crystal  symmetry  case  method  remark  result
vacancy on an inner site of S in free-standing monolayer TiS3  -  -  r2SCAN+rVV10 with spin–orbit coupling  a shallow level, mostly set by the cell's size; depends on the cell's size; the same atoms are lower as another defect; such values missed their lab check  (0/+) donor level above the valence band 0.30 eV; (0/+) donor level below the conduction band 0.22 eV
SiBr3N(CH3)2/C54-TiSi2(131) (Si/Ti-terminated, axis convention a < b < c)  -  -  optB88-vdW//rev-vdW-DF2  the same calculation in rev-vdW-DF2 missed its lab check on binding energies; some starts fell apart, so it may be short-lived  adsorption Gibbs free energy ΔG_ads(T, p) at T = 200 °C and p = 10 Pa, harmonic approximation -0.09 eV; adsorption Gibbs free energy ΔG_ads(T, p) at T = 300 °C and p = 10 Pa, harmonic approximation 0.19 eV; adsorption Gibbs free energy ΔG_ads(T, p) at T = 400 °C and p = 10 Pa, harmonic approximation 0.47 eV
supported Ag_6 cluster on NH2- and NH-covered β-Si3N4(10-10) (4.5 and 4.5 per nm², respectively)  -  unreacted with the surface  r2SCAN+rVV10  this method missed its lab check; may include a change of the surface itself  flat-lying to heaped or upright conversion energy -0.05 eV
N_O substitutional defect near the amorphous SiO2–amorphous InGaZnO4 interface, model 2  -  1.5 Å into the amorphous InGaZnO4 from interface 1  HSE06  one site in one model; the glass itself may hold the carrier; the defect moves or rebonds away from this site; an unsure charge correction; this method missed its lab check  E_t − E_v (+4/0), a-InGaZnO4 1.94 eV
amorphous 3:2:1 indium-gallium-zinc oxide  -  O atom (bonded to 1 In, 1 Ga and 2 Zn; to 1 In, 1 Ga and 1 Zn without the defect; 3.03 Å from the defect) at interstitial H (charge +1; as a hydroxyl; nearest metals Zn at 2.3 Å, Ga at 2.4 Å, In at 2.6 Å, Ga at 3.0 Å and In at 3.0 Å)  r²SCAN  such values missed their lab check; a learned potential made the glass; the sign means little, as η is near 1  ¹⁷O C_Q -2.55 MHz; electric field gradient asymmetry parameter 0.98
galena (lead sulphide)  -  F-on-S substitution  r2SCAN+rVV10 with HSE06 band edges  a further charge may be stable; this method missed its lab check  highest stable charge state 1 e; q_min (lowest stable charge state) 0.00 e
cubic zinc-blende Zn0.67Mg0.33O with La substituted on 4.17% of the cation sites and 2.08% of the cation sites left vacant for charge compensation  -  stress-free, one quasi-random Zn29Mg16La2O48 cell  r2SCAN+rVV10  -  ECN of Zn 4.0; average bond length of Zn 1.972 angstrom; ECN of Mg 4.0; average bond length of Mg 1.963 angstrom; ECN of La 4.1; average bond length of La 2.314 angstrom
HfZrO4  Pc  C on O's site next to Mg on Hf's site, polar orthorhombic phase, Hf and Zr in alternate (001) planes, charge -1, at a 3-fold site of O, C1 symmetry, local vibrational mode: the only one, mainly a stretch of O-C  r²SCAN  -  KE(defect C)/KE(mode) 0.63; modal KE fraction (O neighbour, 1.41 Å from defect C) 0.35
GaAs (gallium(III) arsenide)  F-43m  Bi substituting for As at the Ga core of the Lomer edge dislocation, Burgers vector 1/2⟨110⟩, line along ⟨110⟩, glide plane (001), core structure: 5/7 ring, one defect per 16.0 Å of line  dielectric-dependent r2SCAN hybrid on r2SCAN geometries  the same calculation in r2SCAN missed its lab check in Si; the crystal between the cell's cores is strongly sheared  defect–dislocation binding energy for q = 0, positive for attraction 1.11 eV
hydroxylated (101) face of α-cristobalite SiO2 with 4.9 OH nm⁻² present as single silanols  -  loss peak (mostly the O-H stretch of OH bonded to Hf and Si) in the infrared difference spectrum (after less before, reacting groups only, field normal to the surface, 20 cm-1 line width) of the step O-Hf(OMe)3* + H2S → O-Hf(OMe)2(SH)* + MeOH (earlier: Hf(OMe)4 monomer binds at O-H and loses OMe as MeOH), 1.6 nm² cell  r2SCAN+rVV10  such values missed their lab check in r2SCAN+rVV10; the product may have lower forms  harmonic wavenumber 3684 1/cm
hydroxylated MgO(111) substrate with 13.1 × 10¹⁴ bridging OH groups/cm²  -  surface O atom (bonded to 3 Mg, and to W of the adsorbate; 0.4 Å above the adsorbate-free surface's top heavy atom) beside intact adsorbed WF6, coverage 1.09 per nm²  HSE06 ΔSCF on r2SCAN+rVV10 geometries  its lab check passed, but had no case like this; at best metastable, as a reacted form is lower; a bond of the surface opens  O 1s core ionization energy (relative to the vacuum level of the surface with no adsorbate, calibrated using one experimental peak) 533.75 eV; XPS chemical shift of O 1s from the substrate component 1.66 eV
Al2O3-covered Al0.25Ga0.75N(0001)  -  Al atom (bonded to 4 O at 1.79 to 1.94 Å and 1 Al at 2.46 Å; 1.5 Å from the defect's centre; 2.4 Å into the amorphous Al2O3 from the interface at the Ga face (0001) of Al0.25Ga0.75N) at an O vacancy (charge 0; 2.7 Å into the amorphous Al2O3 from the interface at the Ga face (0001) of Al0.25Ga0.75N) in a stack  r2SCAN ΔSCF on HSE06 geometries  atoms' shifts narrowly missed their lab check; one small model of the interface; the glass has partly ordered; atoms move off their sites; the frozen core made Al's shifts 12% off in test molecules; includes this model's interface dipole  E_B(Al 2p) − ⟨E_B⟩(Al 2p inside defect-free Al0.25Ga0.75N) -0.13 eV